## dissociative electron attachment to gas-phase SiHBr2 yielding H⁻ and SiBr2
r2SCAN-D4//ωB97X-D3(BJ) results
remark: not checked against measurements
thermochemical threshold E_th(0 K): 1.53 eV

## reaction ZrHF(g) + e⁻ → ZrH⁺(g) + F⁻(g) + e⁻
B2GP-PLYP-D3(BJ)//ωB97X-D3(BJ) results
remark: not checked against measurements
thermochemical threshold E_th(0 K): 9.97 eV

## gas-phase ion-pair formation e⁻ + i-C3F7CN → (CF3)2CCN⁺ + F⁻ + e⁻, parent molecule: heptafluoroisobutyronitrile
r2SCAN-D4//ωB97X-D3(BJ) results
remark: not checked against measurements
thermochemical threshold E_th(0 K): 11.54 eV

## ionizing electron–molecule collision e + In(NH3) → NH3 + In⁺ + 2e in the gas phase
ωB97M-V//ωB97X-D3(BJ) results
remark: not checked against measurements
thermochemical threshold E_th(0 K): 6.00 eV

## the gas-phase dissociative ionization e⁻ + RhH(OAc)2 → RhH(OAc) + OAc⁺ (rearranged) + 2 e⁻
ωB97M-V//ωB97X-D3(BJ) results
remark: not checked against measurements
thermochemical threshold E_th(0 K): 11.73 eV

## gas-phase dissociative ionization e⁻ + InMe2(vinyl) → InMe2 + C2H3⁺ + 2 e⁻
B2GP-PLYP-D3(BJ)//ωB97X-D3(BJ) results
remark: not checked against measurements
thermochemical threshold E_th(0 K): 11.64 eV

## the gas-phase dissociative ionization e⁻ + i-C4H10 → iBu⁺ (rearranged) + H + 2 e⁻, parent molecule: isobutane
r2SCAN-D4//ωB97X-D3(BJ) results
thermochemical threshold E_th(0 K): 10.56 eV

## reaction FCN(g) + e⁻ → CN⁺(g) + F(g) + 2e⁻, parent molecule: cyanogen fluoride
B2GP-PLYP-D3(BJ)//ωB97X-D3(BJ) results
remark: this method's mean absolute error is over its lab check's limit
thermochemical threshold E_th(0 K): 19.36 eV

## gas-phase dissociative ionization e⁻ + CH2OMe → HCHO⁺ + CH3 + 2 e⁻, parent molecule: methoxymethyl radical
r2SCAN-D4//ωB97X-D3(BJ) results
remark: not checked against measurements
thermochemical threshold E_th(0 K): 10.99 eV

## electron-induced dipolar dissociation of gaseous ZrCl2(OH)2 into ZrCl2(OH)⁺ and OH⁻
B2GP-PLYP-D3(BJ)//ωB97X-D3(BJ) results
remark: not checked against measurements
thermochemical threshold E_th(0 K): 11.06 eV

## gas-phase dissociative electron attachment e⁻ + InMe(NCO) → InMe + NCO⁻
r2SCAN-D4//ωB97X-D3(BJ) results
remark: not checked against measurements
thermochemical threshold E_th(0 K): -0.64 eV

## the gas-phase dissociative ionization e⁻ + GeMe2Cl → GeMe2⁺ + Cl + 2 e⁻
B2GP-PLYP-D3(BJ)//ωB97X-D3(BJ) results
remark: not checked against measurements
thermochemical threshold E_th(0 K): 10.95 eV

## gas-phase dissociative electron attachment e⁻ + V(OMe)4 → V(OMe)3 + OCH3⁻
PBE0-D3(BJ)//ωB97X-D3(BJ) results
remark: not checked against measurements
thermochemical threshold E_th(0 K): 1.98 eV

## electron-induced loss of a singly charged chlorine cation from gas-phase InF2Cl leaving neutral InF2 and 2 free electrons
CCSD(T)//ωB97X-D3(BJ) results
remark: not checked against measurements
thermochemical threshold E_th(0 K): 16.52 eV

## the gas-phase dissociative electron attachment e⁻ + Al(O2CH) → Al + O2CH⁻
CCSD(T)//ωB97X-D3(BJ) results
remark: not checked against measurements
thermochemical threshold E_th(0 K): 1.94 eV

## gas-phase dissociative electron attachment e⁻ + SbCl2(OMe) → SbCl(OMe)⁻ + Cl
r2SCAN-D4//ωB97X-D3(BJ) results
remark: not checked against measurements
thermochemical threshold E_th(0 K): 2.17 eV

## the gas-phase ion-pair formation e⁻ + YH2(NH2) → YH2⁺ + NH2⁻ + e⁻
PBE0-D3(BJ)//ωB97X-D3(BJ) results
remark: not checked against measurements
thermochemical threshold E_th(0 K): 9.91 eV

## the gas-phase dissociative ionization e⁻ + SiMe(NHMe) → Si(NHMe)⁺ + CH3 + 2 e⁻
CCSD(T)//ωB97X-D3(BJ) results
remark: not checked against measurements
thermochemical threshold E_th(0 K): 9.72 eV

## reaction AlF3(g) + e⁻ → AlF2⁺(g) + F(g) + 2e⁻
CCSD(T)//ωB97X-D3(BJ) results
remark: not checked against measurements
thermochemical threshold E_th(0 K): 15.32 eV

## gas-phase dissociative electron attachment e⁻ + PhPO3H2 → C6H6O2P (SMILES O=[P](O)c1ccccc1) + OH⁻, parent molecule: phenylphosphonic acid
B2GP-PLYP-D3(BJ)//ωB97X-D3(BJ) results
remark: not checked against measurements
thermochemical threshold E_th(0 K): 3.24 eV

## gas-phase dissociative electron attachment e⁻ + ZnMe(dmae) → ZnMe + dmae⁻, dmae: 2-dimethylaminoethoxo
B2GP-PLYP-D3(BJ)//ωB97X-D3(BJ) results
remark: not checked against measurements
thermochemical threshold E_th(0 K): 2.51 eV

## the gas-phase dissociative electron attachment e⁻ + InMe(SiH3) → In(SiH3) + CH3⁻
B2GP-PLYP-D3(BJ)//ωB97X-D3(BJ) results
remark: not checked against measurements
thermochemical threshold E_th(0 K): 1.21 eV

## reaction AlH2(OH2)(g) + e⁻ → AlH(OH2)⁻(g, weakly bound fragment complex) + H(g)
r2SCAN-D4//ωB97X-D3(BJ) results
remark: not checked against measurements
thermochemical threshold E_th(0 K): 2.12 eV

## electron-induced loss of a singly charged oxygen cation from gas-phase TeO3 leaving neutral TeO2 and 2 free electrons
PBE0-D3(BJ)//ωB97X-D3(BJ) results
remark: not checked against measurements
thermochemical threshold E_th(0 K): 15.59 eV

## gas-phase ion-pair formation e⁻ + Zr(MeCp)(OMe) → Zr(OMe)⁺ + MeCp⁻ + e⁻
ωB97M-V//ωB97X-D3(BJ) results
remark: not checked against measurements
thermochemical threshold E_th(0 K): 8.75 eV

## reaction NbFCl2(g) + e⁻ → NbCl2⁺(g) + F(g) + 2e⁻
ωB97M-V//ωB97X-D3(BJ) results
remark: not checked against measurements
thermochemical threshold E_th(0 K): 13.90 eV

## gas-phase ion-pair formation e⁻ + SnMe3(dmp) → SnMe2(dmp)⁺ + CH3⁻ + e⁻, dmp: 3-dimethylaminopropyl
PBE0-D3(BJ)//ωB97X-D3(BJ) results
remark: not checked against measurements
thermochemical threshold E_th(0 K): 7.33 eV

## gas-phase ion-pair formation e⁻ + MoCp(CO)2(NO) → Mo(CO)2(NO)⁺ + Cp⁻ + e⁻
B2GP-PLYP-D3(BJ)//ωB97X-D3(BJ) results
remark: not checked against measurements
thermochemical threshold E_th(0 K): 10.25 eV

## dissociative electron ionisation of isolated WH6 to WH5⁺ + H + 2e⁻ (cation rearranged)
ωB97M-V//ωB97X-D3(BJ) results
remark: not checked against measurements
thermochemical threshold E_th(0 K): 11.20 eV

## reaction MnOBr(g) + e⁻ → MnO⁺(g) + Br⁻(g) + e⁻
ωB97M-V//ωB97X-D3(BJ) results
remark: not checked against measurements; spin-contaminated
thermochemical threshold E_th(0 K): 8.46 eV

## the gas-phase ion-pair formation e⁻ + toluene → Ph⁺ + CH3⁻ + e⁻
ωB97M-V//ωB97X-D3(BJ) results
remark: not checked against measurements
thermochemical threshold E_th(0 K): 12.45 eV

## the gas-phase dissociative electron attachment e⁻ + SeHI → SeI + H⁻
r2SCAN-D4//ωB97X-D3(BJ) results
remark: not checked against measurements
thermochemical threshold E_th(0 K): 2.17 eV